First-principles data

## orthorhombic Al4N3As (space group #25)
HSE06 results
density of states within about 0.2 eV of the Fermi level: 0.088 states/eV per atom

## trigonal MoReS3Se (space group #156)
r²SCAN+D3(BJ) results
density of states within about 0.2 eV of the Fermi level: 0.473 states/eV per atom

## TaNb3Ni2 (space group Fmm2)
BEEF-vdW results
density of states within about 0.2 eV of the Fermi level: 1.180 states/eV per atom

## trigonal Nb2CuCS2 (space group #156), at 2.5 GPa
AM05 results
density of states within about 0.2 eV of the Fermi level: 0.277 states/eV per atom

## hexagonal Cu5Si (space group #189)
HISS results
density of states within about 0.2 eV of the Fermi level: 0.238 states/eV per atom

## Ni3S (space group Cmcm)
r2SCAN results
density of states within about 0.2 eV of the Fermi level: 0.827 states/eV per atom

## fluorite-type PtIn2, +1.5% shear strain between [110] and [001]
LDA (VWN) results
density of states within about 0.2 eV of the Fermi level: 0.387 states/eV per atom
mean Fermi velocity: 11.11 10⁵ m/s

## cubic MgRh2Ga (space group #225)
PBEsol results
density of states within about 0.2 eV of the Fermi level: 0.291 states/eV per atom
mean Fermi velocity: 7.736 10⁵ m/s
Drude plasma energy (mean over directions): 5.894 eV
resistivity times mean free path, ρλ (mean over directions): 11.53 10⁻¹⁶ Ω m²

## tetragonal YPdCdGe2 (space group #119)
HSE06 results
density of states within about 0.2 eV of the Fermi level: 0.178 states/eV per atom
shear modulus (Hill average): 46.01 GPa
Young's modulus (Hill average): 119.4 GPa
elastic constant C11: 147.7 GPa
elastic constant C12: 66.79 GPa
elastic constant C13: 73.50 GPa

## BaSn2 (space group Imma)
HSE06 results
density of states within about 0.2 eV of the Fermi level: 0.374 states/eV per atom

## hexagonal MoIr3 (space group #194), -0.75% biaxial strain in the (0001) plane
HSE06 results
density of states within about 0.2 eV of the Fermi level: 0.406 states/eV per atom
energy relative to the unstrained cell: 4.180 meV/atom
mean in-plane stress, positive in tension: -6.445 GPa

## Zr2PdP3 (space group P-4m2)
r²SCAN+SOC results
density of states within about 0.2 eV of the Fermi level: 0.318 states/eV per atom

## hexagonal HfZrZn (space group #194)
WC results
density of states within about 0.2 eV of the Fermi level: 1.320 states/eV per atom

## RhCu2Ga (space group P4/mmm), +3% uniaxial strain along [110]
PBEsol results
density of states within about 0.2 eV of the Fermi level: 0.253 states/eV per atom
mean Fermi velocity: 6.158 10⁵ m/s
energy relative to the unstrained cell: 8.115 meV/atom
uniaxial stress, positive in tension: 6.479 GPa

## GaB2Sb3 (space group P3m1)
r2SCAN results
density of states within about 0.2 eV of the Fermi level: 0.059 states/eV per atom

## ThSi2-type YSi2 (space group #141), +1.5% biaxial strain in the (110) plane
PBEsol results
density of states within about 0.2 eV of the Fermi level: 0.397 states/eV per atom
energy relative to the unstrained cell: 4.782 meV/atom
mean in-plane stress, positive in tension: 2.685 GPa